the gas-phase protolysis Ir(CH3O)F5 + CH3OH → Ir(CH3O)2F4 + HF by transition-state theory with Eckart tunneling on ωB97M-V//ωB97X-D3(BJ) (remark: this method missed its lab check on rates; one step's saddle wasn't found in DFT; strong spin-orbit coupling is left out) → log10 of the fraction of collisions leading to reaction at 100 °C (high-pressure limit) -11.8, log10 of the fraction of collisions leading to reaction at 200 °C (high-pressure limit) -10.2, log10 of the fraction of collisions leading to reaction at 300 °C (high-pressure limit) -9.1, log10 of the fraction of collisions leading to reaction at 400 °C (high-pressure limit) -8.3
interstitially incorporated H close to where an amorphous Al2O3 film meets a single layer of MoS2, 0.4 Å inside 1L MoS2 from interface #1, 1 O neighbours at charge +1, 1 S neighbours at charge -1 by r2SCAN+rVV10 (remark: one site in one model; includes a wider rearrangement of the stack; its depth differs with its charge; the same calculation in HSE06 missed its lab check) → effective Hubbard correlation energy U of the defect at charge 0 -2.01 eV
gas-phase conversion of GaClF2 to GaCl2F via protonolysis by HCl with release of HF by CCSD(T)//ωB97X-D3(BJ) → ΔHr(T = 298 K) -31.5 kJ mol⁻¹
amorphous Ga-Zn mixed oxide with a molar Ga-to-Zn ratio of 5:1, Ga atom (bonded to 4 O; 3.98 Å from the defect) at an O vacancy (charge 0; the missing O was bonded to 3 Ga; nearest metals Ga at 1.2 Å, Ga at 1.7 Å, Ga at 2.6 Å, Ga at 3.1 Å and Ga at 3.1 Å) by r2SCAN (remark: such values missed their lab check; a learned potential made the glass; includes a lasting rearrangement of the glass) → ⁷¹Ga quadrupole coupling constant (C_Q) 8.3 MHz, η (EFG) 0.61